When aqueous [Fe(C3H4N2)2(OH)(H2O)3]²⁺ (octahedral, sextet, ligand bound by 2 ring N, protonated at ring N ×2; ligand, in any protonation state: imidazole) is calculated with B3LYP-D4/C-PCM with no outer waters, the Fe–N_ring bond distance is 2.078 Å, the iron–hydroxide bond length is 1.847 Å, the length of the shortest Fe–OH₂ bond is 2.156 Å and the greatest iron–oxygen bond length to an aqua ligand is 2.185 Å.